DFT results

At the DFT-LDA level, tetragonal calcium platinum phosphide (CaPt3P) (P4mm) shows a volume per atom of 16.9 Å³ per atom.